Formula & Space group & Case & experiment & Method & Remark & Result \\
\hline
C1 Hf1 N3 Zr3 & Pm3̄m & neutral N_C, 32 atoms/cell & - & vdW-DF-C09 & - & density of states within about 0.4 eV of the Fermi energy 0.309 states/eV per atom \\
Cd1 H1 K2 Sb1 & P2₁/m & (010) facet, film 7.2 angstroms in thickness & - & HSE06 hybrid DFT & - & CBM depth below vacuum 1.8 eV \\
Co1 Sn4 & I4₁/acd & - & - & r²SCAN+rVV10 & - & V/N 22 Å^3/atom \\
MoSi2-type Au₂Al & - & Mg_Al, 1 out of 9 & - & r²SCAN+SOC & doubtful: it includes the strain energy of another functional's geometry & substitution energy E_sub -0.5 eV \\
Ge5 Si7 & P4̄m2 & Sn_Si (site 1 of 4), 1 out of 28 & - & r²SCAN+rVV10 & - & substitution energy E_sub 0.4 eV \\
Mo8 Ta1 & I4/mmm & - & - & EAM (force field) & - & bulk modulus 255 GPa \\
potassium borohydride & P4₂/nmc & - & KBH4 (Fm-3m): formation enthalpy = -54.7 kcal/mol (298 K, solution calorimetry) & LAK & doubtful: it includes the strain energy of another functional's geometry & formation energy -0.5 eV per atom \\
InGa2AlSb4 & P-4m2 & - & - & evGW0@r²SCAN & - & theoretical largest energy gap near the Fermi level 0.844 eV; theoretical HOMO-LUMO gap 0.844 eV \\
Ga4 Se3 Te1 & Pmn2₁ & - & - & r²SCAN+D3(BJ) & - & a 3.840 Å; unit-cell edge length b 16.53 Å; lattice parameter c 6.633 Å \\
Ni1 Ru2 Y3 & P4/mmm & (101) facet, film 9.6 angstroms in thickness & - & LDA (VWN) & - & density of states within about 0.2 eV of the Fermi energy 0.731 states/eV per atom \\
Co1 Ru2 Sc3 & C2/m & Fe_Ru, 1 out of 8 & - & HSE12s & doubtful: the cells may be in different spin or electronic states, so their differences needn't come from the stated change & density of states within about 0.4 eV of the Fermi energy 0.489 states/eV per atom; total spin magnetic moment of the cell 5.626 Bohr magnetons \\
Ag1 Au1 Pd1 Sn1 & P3m1 & (112̄0) facet, film 4.6 angstroms in thickness & - & r²SCAN+D3(BJ)+SOC & doubtful: it includes the strain energy of another functional's geometry & surface energy γ 1.1 J/m2 \\
La2 Mn2 O3 Se2 & I4/mmm & (100) facet, film 4.0 angstroms in thickness & - & r2SCAN meta-GGA & not the ground state & ionization potential 4.6 eV \\
C2 Ni1 Pd5 & C2 & - & - & r2SCAN meta-GGA & - & density of states within about 0.4 eV of the Fermi energy 0.413 states/eV per atom; Ni₃C–Pd₃C mixing energy (R3̄c endmembers as reference) 27.53 meV/atom \\
Co3 Fe1 Si4 & R3 & Ge_Si (next to 6 Co, 1 Fe and 6 Si), 1 out of 16 & - & r2SCAN meta-GGA & doubtful & total spin magnetic moment of the cell 6.258 Bohr magnetons \\
Ra2PdO3 & Immm & (100) surface, 7.9 Å film & - & PET-MAD-S 1.6 (machine-learned potential) & - & surface energy γ 1.0 J/m2 \\
O6 Th1 Ti1 Zr1 & Cm & (010) facet, film 7.8 angstroms in thickness & - & r2SCAN meta-GGA & - & ionization potential 6.4 eV \\
Al4SeS5 & Cm & - & - & rVV10 & - & theoretical VBM–CBM gap 2.3 eV \\
Al4 Ir7 Ru1 Ti4 & I4₁/amd & dopants far apart & - & r²SCAN+SOC & - & density of states within about 0.4 eV of the Fermi energy 0.290 states/eV per atom \\
Ti4VC2N3 & R3m & As substituting for N (site 3 of 3), 1 in 12 & - & HSE06 hybrid DFT & - & density of states within about 0.4 eV of the Fermi energy 0.283 states/eV per atom \\
Al3 Pu1 & R3̄m & - & - & GGA-PBEsol & not the ground state & a 6.055 Å; lattice parameter c 21.25 Å \\
Co2 Ni5 Pd1 & R3m & - & - & EAM (force field) & - & bulk modulus 174 GPa \\
Cl5 Cs2 Mo1 O1 & I4mm & (100) facet, film 3.6 angstroms in thickness & - & r2SCAN meta-GGA & - & surface energy γ 0.1 J/m2 \\
Au2 In1 Sn1 & Pmmn & (100) facet, film 4.2 angstroms in thickness & - & PET-OMAD-S (machine-learned potential) & - & surface energy γ 0.7 J/m2 \\